Calculated properties

When CdSb2TiS6 [R3] is calculated with GGA-PBEsol, the formation energy is -0.62 eV per atom.